According to DFT (PBEsol), Nb on the Sc site (site 1 of 3) in Sc3Zr in #12 (substitution level 1/24) has a DOS near EF (about ±0.4 eV) of 1.437 states/eV per atom.
At the DFT (r2SCAN) level, a neutral Al vacancy defect (next to 6 Al and 6 W) in AlCTiW in #187 (32-atom simulation cell) shows a DOS near EF (about ±0.4 eV) of 0.441 states/eV per atom.
At the HISS level, rock-salt mercury telluride in #225 shows a DOS near EF (about ±0.4 eV) of 0.389 states/eV per atom.
According to HISS, As on the Sb site (next to 2 Ga and 2 In) in Ga4InP2Sb3 in #8 (substitution level 1/9) (remark: doubtful: the average over energy may be far from the value at the Fermi level itself, and can even change the other way) has a DOS near EF (about ±0.4 eV) of 0.002 states/eV per atom.